According to BEEF-vdW on rev-vdW-DF2 geometries, an ordered monolayer of the silanetriol C18H40O3Si (O-H* + R-Si(OH)3 → O-Si(OH)2R* + H2O, R = octadecyl) on (0001)-oriented α-Al<sub>2</sub>O<sub>3</sub> with a hydroxylated surface (15.3 bridging OH sites/nm²) (5.11 molecules per square nanometre, with 1 in the computational cell) (remark: this kind of calculation missed its lab check; such changes were mostly too negative; the silanes aren't cross-linked) has a ΔWF upon coating (vacuum-level offset, band bending not included) of 0.99 eV.